With PBEsol, we obtain for intermetallic W4Ir2PtAg (space group Pmm2) a density of states within about 0.4 eV of the Fermi energy of 0.536 states/eV per atom. With PBEsol, we obtain for Hf4IrNi2Zn (space group R-3m) a density of states within about 0.4 eV of the Fermi energy of 0.646 states/eV per atom. Calculations on L12 Zn3Ti (space group Pm-3m) with PBEsol yield a density of states within about 0.4 eV of the Fermi energy of 0.719 states/eV per atom. Calculations on ordered Ta0.5Nb0.5S2 (space group P-6m2) (m/n superlattice, m = 3, n = 3) with HISS yield a density of states within about 0.4 eV of the Fermi energy of 0.564 states/eV per atom.